Simulation summary

- Cs2Al[B(OH)4](OH)4 (P4/n): r2SCAN meta-GGA total magnetic moment per atom 0.00 μB/atom
- ordered Cs$_{0.5}$Li$_{0.5}$Br (P4/nmm, #129): r2SCAN meta-GGA total magnetic moment per atom 0.00 μB/atom
- Li$_{2}$ScTl (Fm$\bar{3}$m, #225): r2SCAN meta-GGA total magnetic moment per atom 0.00 μB/atom
- La$_{2}$O$_{4}$Zn (I4/mmm, #139): r2SCAN meta-GGA total magnetic moment per atom 0.00 μB/atom
- Ba$_{2}$HgSr$_{2}$ (I4/mmm, #139): GGA-PBEsol total magnetic moment per atom 0.00 μB/atom
- BO$_{3}$Tl$_{3}$ (P6$_{3}$/m, #176): r2SCAN+rVV10 total magnetic moment per atom 0.00 μB/atom
- Na$_{2}$S$_{2}$Zn (Ibam, #72): HSE06 hybrid DFT total magnetic moment per atom 0.00 μB/atom
- BaAuIn3 (I4mm): r2SCAN meta-GGA total magnetic moment per atom 0.00 μB/atom
- AuPt$_{3}$Zn$_{4}$ (I4/mmm, #139): r2SCAN meta-GGA total magnetic moment per atom 0.00 μB/atom
- RbAlCl4 (I41/a): r2SCAN+rVV10 total magnetic moment per atom 0.00 μB/atom
- CdCuRa$_{2}$ (Pmmm, #47): r2SCAN meta-GGA total magnetic moment per atom 0.00 μB/atom
- BrRb$_{2}$Te$_{2}$ (I4/mmm, #139): GGA-PBEsol total magnetic moment per atom 0.00 μB/atom